Simulation summary

Formula & Symmetry & Method & Cell volume per atom [A^3/atom] \\
\hline
Cr3Si4 & I4/mmm & DFT (r2SCAN) & 11.6 \\
triclinic C$_{19}$H$_{15}$NO$_{3}$S & P$\bar{1}$ & r2SCAN+rVV10 & 9.4 \\
trigonal AsTeCl & P3m1 & r2SCAN+rVV10 & 26.7 \\
monoclinic NaTl$_{2}$VCl$_{6}$ & C2/m & r2SCAN+U+rVV10 & 26.9 \\
orthorhombic NaCuPuTe$_{3}$ & Cmcm & r2SCAN+rVV10 & 28.9 \\
orthorhombic Ca$_{2}$CrO$_{4}$ & Pna2$_{1}$ & r2SCAN+U & 12.8 \\
orthorhombic CaRu$_{2}$B$_{6}$ & Immm & DFT (r2SCAN) & 9.9 \\
fergusonite-type europium orthoniobate & - & DFT (r2SCAN) & 12.8 \\
monoclinic Cs$_{3}$ThU$_{2}$Te$_{6}$ & C2/m & r2SCAN+rVV10 & 40.4 \\
Y6SbSe5 & C2/m & r2SCAN+rVV10 & 24.6 \\
monoclinic FrCOF$_{3}$ & P2$_{1}$/c & DFT (r2SCAN) & 19.4 \\
orthorhombic Pr$_{4}$O$_{3}$Br$_{4}$ & Pmm2 & DFT (r2SCAN) & 23.3 \\
tetragonal FeRu$_{2}$Al$_{3}$ & P4/mmm & DFT (r2SCAN) & 13.2 \\
Tl2ScNpSe4 & P2/m & r2SCAN+rVV10 & 27.9 \\
monoclinic Au$_{3}$GeP$_{7}$ & P2$_{1}$/m & DFT (r2SCAN) & 18.6 \\
tetragonal Cs$_{2}$Th(PO$_{4}$)$_{2}$ & I4$_{1}$/amd & DFT (r2SCAN) & 17.7 \\